Q: What does DFT (r2SCAN) give for the (02-21) surface of Zr2Se3 in R-3?
A: The workfunction is 4.36 eV.

Task: estimate the DFT (r2SCAN) result for the (331) surface of Ti2WIn in Fm-3m.
Answer: workfunction 4.31 eV

Task: estimate the DFT (r2SCAN) result for the (100) surface plane of Zr8O3N in C2/m.
Answer: workfunction 3.22 eV

Task: estimate the DFT (r2SCAN) result for the (114) surface plane of Sr3Ga8 in Immm.
Answer: workfunction 3.57 eV

Task: estimate the DFT (r2SCAN) result for the (01-12) surface plane of Nb4W2Mo3 in P-3m1.
Answer: workfunction 4.30 eV

Task: estimate the DFT (r2SCAN) result for the (010) surface plane of RuNbO4 in Cmmm.
Answer: workfunction 5.08 eV

Q: What does r2SCAN+rVV10 give for the (112) surface plane of PbTe2 in I4/mcm?
A: The workfunction is 4.33 eV.

Task: estimate the DFT-PBEsol result for the (211) surface plane of Ti3Si in P4_2/n.
Answer: workfunction 4.23 eV